{"formula": "rutile germania", "sg": "No. 136", "xc": "GW (G0W0 from r2SCAN)", "calculated band gap [eV]": 4.4, "experimental value": "band gap = 4.68 eV (rutile)"}
{"formula": "Li2AlH5", "sg": "No. 63", "xc": "r2SCAN meta-GGA", "quadrupole coupling size (Al) [MHz]": 8.29, "highest NQR line (Al) [MHz]": 2.43}
{"formula": "Mg8NiRh2", "sg": "No. 12", "xc": "r2SCAN meta-GGA", "mean Bader basin volume (Mg) [Å³]": 7.1, "mean Bader basin volume (Ni) [Å³]": 42.5, "mean Bader basin volume (Rh) [Å³]": 45.4}
{"formula": "Zr2Mn3", "sg": "No. 43", "xc": "r2SCAN meta-GGA", "states at the Fermi level per eV per atom of its element (Zr 4d)": 0.86, "states at the Fermi level per eV per atom of its element (Mn 3d)": 0.47}